{"compound": "amorphous gallium-zinc oxide (1:5 Ga:Zn)", "system": "Zn atom (with a share of the trapped electrons; neighbours O at 1.92, 1.94 and 2.01 Å; nearest metal Zn at 2.47 Å; 4.43 Å from the defect) at interstitial H (charge -1; as a hydroxyl; nearest metals Ga at 2.2 Å, Ga at 2.5 Å, Zn at 2.6 Å, Zn at 2.6 Å and Zn at 2.9 Å)", "method": "r2SCAN ΔSCF", "remark": "not checked against measurements; a learned potential made the glass; it may ionize in a larger cell; metals trap two of the electrons, and in HSE06 such forms are almost never as stable as charge +1; without the cell's charged background, about 0.2 eV higher per unit of positive charge", "zinc 2p core-level binding energy minus its mean value in the film without defects [eV]": -0.20}